1. Zr2As2SeS [Imm2]: r²SCAN interband imaginary permittivity ε″ at 0.5 eV 21, interband imaginary permittivity ε″ at 0.75 eV 12, interband imaginary permittivity ε″ at 1 eV 8.8, interband imaginary permittivity ε″ at 1.25 eV 8.2, interband imaginary permittivity ε″ at 1.5 eV 9.8, interband imaginary permittivity ε″ at 2 eV 16
2. Ba5PbI4 [I4/m]: r²SCAN+rVV10 V_zz(Pb) 10.9 ×10²¹ V/m², quadrupole asymmetry parameter for lead 0.00, V_zz(I) 2.01 ×10²¹ V/m², quadrupole asymmetry parameter for iodine 0.97, absolute value of the nuclear quadrupole coupling constant of iodine 33.4 MHz, position of the highest-frequency peak in the iodine NQR spectrum 8.88 MHz